First-principles data

r²SCAN run on Nb12Ta3Mo [Amm2] finished: calculated electronic band gap = 0.00 eV
r2SCAN+D3(BJ)-ATM run on Mg₅In [C2/m], aluminum replacing magnesium (site 3 of 3), 1 of 45 replaced finished: substitution energy E_sub = 0.23 eV
HSE06 run on KScSe2 [P-3m1], (10-10) surface, 13.6 Å film finished: IP = 5.47 eV
r²SCAN run on LiBaOH [P4/nmm], neutral Ba vacancy, 32-atom cell, from the pure elements finished: ΔEf = 7.38 eV